Simulation summary

| Crystal | Space group | Case | Theory | Result |
|---|---|---|---|---|
| ordered Mg1.5Zn0.5Ag | P4/mmm, tetragonal | - | vdW-DF | density of states within about 0.2 eV of the Fermi level 0.318 states/eV per atom |
| 1T-titanium(IV) selenide | P-3m1, trigonal | +3.6% uniaxial deformation along [11-20] | r2SCAN meta-GGA | density of states within about 0.2 eV of the Fermi level 0.224 states/eV per atom; mean Fermi velocity 2.929 10⁵ m/s |
| AgZr6Al | P4/mmm | - | BEEF-vdW | density of states within about 0.2 eV of the Fermi level 1.008 states/eV per atom |
| zirconium monosulfide | P4/nmm, tetragonal | +0.8% equibiaxial strain in (110) | rev-vdW-DF2 | density of states within about 0.2 eV of the Fermi level 0.695 states/eV per atom; energy relative to the unstrained cell 2.358 meV/atom; mean in-plane stress, positive in tension 2.480 GPa |
| TiMoRu6 | P4/mmm, tetragonal | - | DFT-LDA | density of states within about 0.2 eV of the Fermi level 1.176 states/eV per atom |
| HfV3Ga2N2 | P3m1, trigonal | - | r2SCAN+rVV10 | density of states within about 0.2 eV of the Fermi level 0.671 states/eV per atom |
| Ni2Cu2Al | I4/mmm | -1% biaxial strain in the (001) plane | r2SCAN+rVV10 | density of states within about 0.2 eV of the Fermi level 0.401 states/eV per atom; energy relative to the unstrained cell 0.689 meV/atom; mean in-plane stress, positive in tension -0.774 GPa |
| ordered SrMg0.5Zn0.5 | P4/mmm, tetragonal | shear strain of +1.12% between the [100] and [001] directions | PBEsol+SOC | density of states within about 0.2 eV of the Fermi level 0.752 states/eV per atom; mean Fermi velocity 4.258 10⁵ m/s; energy relative to the unstrained cell 0.281 meV/atom; shear stress 0.254 GPa |